Computed values

Q: What does r²SCAN give for rhombohedral In6IrO12 in R-3, #148?
A: The cell volume per atom is 12.2 Å³ per atom.

Q: What does r2SCAN+rVV10 give for monoclinic AsCs2In2Sb2 in P21/c, #14?
A: The theoretical smallest direct gap is 1.30 eV.

Q: What does r2SCAN+rVV10 give for the (0001) surface of Ga16V2O29 in P321?
A: The IE (semilocal DFT) is 9.41 eV and the electron affinity (semilocal DFT) is 5.97 eV.

Q: What does HSE give for monoclinic AgF16Ga15O16 in P2, #3?
A: The theoretical band gap is 2.32 eV.

Task: estimate the r²SCAN result for rhombohedral Ni10O9 in R-3m, #166.
Answer: E_f -1.06 eV atom⁻¹

Task: estimate the r²SCAN result for tetragonal Bi4Co4Mn2Nb in P4/mmm, #123.
Answer: bulk modulus B 62 GPa

Task: estimate the r²SCAN result for monoclinic NiPd3Si4 in Pm, #6.
Answer: bulk modulus B 167 GPa

Task: estimate the r2SCAN+rVV10 result for a (101)-oriented surface of tetragonal BrC2K5N4 in I4/mmm, #139 (remark: may be polar).
Answer: surface energy σ 0.56 J m⁻²

Q: What does r²SCAN give for hexagonal CaGd3LuO13Si3 in P63, #173 (remark: the magnetic order is undecided)?
A: The net spin moment is 0.00 μB/atom.

Task: estimate the GGA-PBEsol result for hexagonal Ga5Pt6Sn in P-62m, #189.
Answer: theoretical density 13.18 g/cm3, formation energy with respect to competing phases 30 meV/atom and DOS at EF 0.32 per eV per atom

Task: estimate the r2SCAN, against HSE06's band edges result for interstitial H in NaLi3B4C4 in P-3m1.
Answer: defect donor level below the conduction band edge 0.51 eV, acceptor level above the VBM 1.27 eV, trap depth of the deepest defect level, relative to the nearest band edge 0.51 eV and formation energy of H_i⁺ at the VBM 0.89 eV

Task: estimate the HSE result for Ag2Te2O7 in Imma.
Answer: theoretical band gap 0.67 eV

Q: What does r²SCAN give for a (101)-oriented surface of tetragonal Al8Cu4Y in I4/mmm, #139?
A: The surface energy σ is 1.24 J m⁻².

Q: What does HSE06+MBD (on r2SCAN+D4's structures) give for HAsO3 in P-1 (scheme: MBD, parts: layers)?
A: The MBD-corrected HSE06 exfoliation energy E_exf is 43.6 meV Å⁻².

Q: What does r²SCAN give for orthorhombic Al2HfO5 in Pbam, #55?
A: The theoretical band gap is 4.05 eV.

Q: What does r2SCAN+rVV10 give for AlV(P2O7)2 in P21/c?
A: The E_f is -2.54 eV atom⁻¹.

Q: What does r2SCAN+rVV10 give for tetragonal AlCuMg2Te4 in I-42m, #121?
A: The theoretical smallest direct gap is 1.95 eV.

Task: estimate the r²SCAN result for cubic Ce3N4 in I-43d, #220.
Answer: cell volume per atom 14.6 Å³ per atom

Task: estimate the r²SCAN result for RuAsSe in P21/c.
Answer: net spin moment 0.00 μB/atom

Q: What does r²SCAN give for monoclinic Bi8Ni4Pb4Tl in Pm, #6?
A: The E_f is 0.00 eV atom⁻¹.

Q: What does r²SCAN give for rhombohedral As4ClCs3O12Ta2 in R-3m, #166?
A: The E_f is -2.08 eV atom⁻¹.

Task: estimate the rev-vdW-DF2 result for rhombohedral BiIMo6Te6 in R-3, #148.
Answer: cell volume per atom 25.6 Å³ per atom

Q: What does r²SCAN give for TeSe2 in C2?
A: The theoretical density is 5.08 g/cm3, the formation energy with respect to competing phases is -3 meV/atom and the cohesive energy (E_coh) is 2.45 eV atom⁻¹.

Q: What does r2SCAN+rVV10 give for rhombohedral AsB2PS6 in R3, #146?
A: The cell volume per atom is 19.7 Å³ per atom.